Computed values

We ran BEEF-vdW on the (10-10) surface of Ru3Ir2Co (P-3m1) (9.2 Å slab) (remark: doubtful) and found that its E_vac − E_F is 5.0 eV.
When the (100) surface of LaCuNiGe2 (P4/nmm) (4.2 Å slab) is calculated with HSE06 hybrid DFT, the E_vac − E_F is 2.9 eV.
We ran r2SCAN meta-GGA on the (001) surface of ScZrGe (P4/nmm) (7.5 Å slab) and found that its E_vac − E_F is 3.0 eV.
We ran DFT (PBEsol) on the (10-10) surface of Sr2PtSn6 (P-3m1) (11.6 Å slab) and found that its E_vac − E_F is 3.3 eV.
We ran HSE06 hybrid DFT on a (100) slab of ScZrIn (approx. thickness 8 Å, Tl instead of the outermost In) and found that its E_vac − E_F is 3.0 eV.
When a sheet of UNI is calculated with N12 (remark: doubtful), the E_vac − E_F is 3.9 eV.
We ran HSE06 hybrid DFT on the (001) surface of ZrPtPd2 (Cmcm) (6.9 Å slab) (remark: doubtful) and found that its E_vac − E_F is 4.9 eV.
We ran PBEsol+D3(BJ) on a (110) film of SrCaAuAg (about 8 Å thick, with Zn for the outermost Ag) and found that its E_vac − E_F is 2.8 eV.
We ran DFT (PBEsol) on the (101) surface of Pd5Cu4 (I4/mmm) (6.7 Å slab) and found that its E_vac − E_F is 5.0 eV.
When the (101) surface of PdAuIn4 (P4/mmm) (3.7 Å slab) is calculated with r2SCAN+D3(BJ)-ATM, the E_vac − E_F is 4.0 eV.
When the (001) surface of Ca2W2N5 (C2/m) (17.1 Å film) is calculated with r2SCAN meta-GGA, the E_vac − E_F is 2.8 eV.
We ran DFT (PBEsol) on the (101) surface of Co2CuAl3 (P4/mmm) (13.4 Å slab) and found that its E_vac − E_F is 4.2 eV.
When a two-dimensional (2D) nanosheet of Hf2TaS4Se2 (C2/m) (4L) is calculated with HSE06+D3(BJ), the E_vac − E_F is 5.2 eV.
We ran r2SCAN+SOC on the (110) surface of Bi2Pd (Fm-3m) (9.5 Å film) and found that its E_vac − E_F is 4.1 eV.
When the (100) surface of Hf4MoGe3 (I4/mcm) (10.4 Å slab) is calculated with DFT (PBEsol), the E_vac − E_F is 4.0 eV.
We ran DFT (PBEsol) on the (110) surface of RhNiZn2 (Fm-3m) (8.2 Å slab) and found that its E_vac − E_F is 4.8 eV.
When the (100) surface of Sr2Mn3As2O2 (I4/mmm) (7.8 Å film) is calculated with vdW-DF, the E_vac − E_F is 2.9 eV.
When the (11-20) surface of Nb2WTiC4 (R3m) (6.2 Å slab) is calculated with HSE06 hybrid DFT, the E_vac − E_F is 4.0 eV.
We ran r2SCAN meta-GGA on the point defect Al_Sn (site 2 of 4) in a sheet of HfSn4SSe9 (with 25% aluminum) and found that its E_vac − E_F is 6.4 eV.
When the (10-10) surface of Mg3RuPd2Sn3 (P-62m) (6.6 Å film) is calculated with r2SCAN+SOC, the E_vac − E_F is 4.3 eV.
We ran HSE06 hybrid DFT on the (11-20) surface of MgLaPdAg (R3m) (7.0 Å slab) and found that its E_vac − E_F is 3.4 eV.
We ran HSE12s on a (001) slab of LuSn2 (approx. thickness 8 Å, Sc instead of the outermost Lu) and found that its E_vac − E_F is 4.1 eV.
When the (110) surface of ScAuAg (P4/mmm) (9.9 Å slab) is calculated with r2SCAN+SOC, the E_vac − E_F is 4.1 eV.
We ran HSE06 hybrid DFT on the (101) surface of La4YSn3 (I4/mcm) (8.3 Å slab) and found that its E_vac − E_F is 3.1 eV.